r2SCAN run on tetragonal Ti3In (1 0 0) (I4/mmm), 4.0 Å film finished: work function = 3.69 eV
HSE06 run on tetragonal Co2B (1 0 0) (I4/mcm), 7.4 Å film (remark: doubtful) finished: work function = 3.54 eV
r2SCAN run on tetragonal MoCo2Pt (1 0 0) (I-4m2), 5.5 Å film finished: work function = 4.68 eV
HSE12s run on hexagonal Nb2Cu3Al (10-10) (P63/mmc), 8.5 Å film (remark: doubtful) finished: work function = 3.73 eV
r2SCAN run on Ti2Cu3Al (P63/mmc), (10-10) surface, 4.3 Å film finished: work function = 3.98 eV
HSE06 run on MnNi4Ge, (100) film, about 11 Å thick (on the ordered crystal's own axes) (remark: doubtful) finished: work function = 3.97 eV
r2SCAN run on tetragonal VTaNbC3 (1 1 0) (I4mm), 8.7 Å film finished: work function = 3.71 eV
HISS run on tetragonal Ti2RuB2 (1 0 0) (P4/mbm), 8.7 Å film finished: work function = 3.85 eV